| compound | symmetry | system | method | remark | result |
|---|---|---|---|---|---|
| an O vacancy holding two H in amorphous Ga-Zn oxide (Ga:Zn = 5:1) | - | mean over sites | DD-PBE0 + transition-state theory with r2SCAN prefactors | a learned potential made the glass; not checked against measurements | log10 of the lowest-barrier hop rate per second, two H on metals → one H on metal + hydroxyl, charge 0, 100 °C -6.3; log10 of the lowest-barrier hop rate per second, two H on metals → one H on metal + hydroxyl, charge 0, 250 °C -0.7; log10 of the lowest-barrier hop rate per second, two H on metals → one H on metal + hydroxyl, charge 0, 400 °C 2.4 |
| O-covered Ir(111) (0.25 ML, fcc sites, 2×2) | - | Cl atom (in Cl5W; bonded to W, and to Ir of the surface; one of 2 alike) of reacted WCl6 (split into Cl5W (on Ir and O) and Cl (on Ir)), surface coverage 0.98 nm⁻² | RPBE ΔSCF on r2SCAN+rVV10 geometries | its lab check passed, but had no case like this; other products may be lower | binding energy of the Cl 2p3/2 photoemission line (zero at the Fermi level, calibrated using one measured line) 198.27 eV |
| polar orthorhombic (Pca21) ZrO2 with Ca on 3.12% of the cation sites, compensating vacancies on 1.56% of the O sites and uncompensated vacancies on 1.56% of the O sites | - | stress-free, one quasi-random Zr31CaO62 cell, single domain, axis 1 the long one and 3 along the polarization as counted from fluorite | LDA | not checked against measurements | piezoelectric tensor element e33 -1.79 C m⁻²; piezoelectric tensor element e31 -0.57 C m⁻²; piezoelectric tensor element e32 -1.55 C m⁻²; piezoelectric tensor element e15 -0.04 C m⁻²; piezoelectric tensor element e24 0.81 C m⁻² |
| H2O* → OH* + H* on Mo(110) already carrying 15.2 × 10¹⁴ O adatoms/cm² | - | cell cross-section 1.12 nm^2 | optB88-vdW//rev-vdW-DF2 | the same calculation in rev-vdW-DF2 missed its lab check on clean surfaces' barriers; the surface itself rearranges; the barrier may be too high, as the path starts above the reactants' lowest state; the layer rearranges into a higher form than its reference, and a lower one may exist | activation energy from the adsorbed reactant 4.05 eV; Ea of the reverse step, with the products adsorbed apart as the reference 3.14 eV |
| gas-phase dissociative ionization e⁻ + InEtCl → InCl + C2H5⁺ + 2 e⁻ | - | - | B2GP-PLYP-D3(BJ)//ωB97X-D3(BJ) | not checked against measurements | thermodynamic threshold energy at 0 K 8.47 eV |
| amorphous In-Ga-Zn oxide (In:Ga:Zn = 1:3:6) | - | Ga atom (bonded to 4 O; to 5 O without the defect; 3.58 Å from the defect) at interstitial H (charge -1; as a hydroxyl; nearest metals Zn at 2.4 Å, Zn at 2.5 Å, Ga at 2.8 Å, Ga at 2.9 Å and Zn at 2.9 Å) | r2SCAN | such values missed their lab check; a learned potential made the glass; it may ionize in a larger cell; metals trap two of the electrons, and in HSE06 such forms are almost never as stable as charge +1; the sign means little, as η is near 1 | ⁷¹Ga C_Q 24.3 MHz; EFG asymmetry parameter η 0.93 |
| single Cu adatom on Ru(0001) covered by one pseudomorphic Ag layer | - | - | r2SCAN+rVV10 | the added element's arrangement is assumed | d_min(adatom–Ag) at the lowest-energy adsorption site 2.53 Å; height above the topmost atom of the clean surface at the most stable adsorption site 1.96 Å; Bader charge q in the most favorable site 0.09 e; magnitude of the adatom's Hirshfeld magnetic moment (spin only) at the lowest-energy site 0.00 Bohr magnetons; E_hcp − E_fcc 0.023 eV |
| BaSi | Cmcm, no. 63 | axis convention c < a < b | RPBE + Boltzmann transport with electron-phonon scattering | the same calculation in r2SCAN missed its lab check | ρa(295 K), phonon-limited 114 μΩ·cm; electrical resistivity due to phonon scattering at 295 K, current along b 190 μΩ·cm; c-axis phonon-limited resistivity at 295 K 33.6 μΩ·cm; electron-phonon resistivity ρe-ph at 295 K (inverse of the orientationally averaged conductivity) 68.5 μΩ·cm; phonon-limited electron mean free path at 295 K, calculated as ρλ divided by the phonon-limited resistivity 8.03 nm |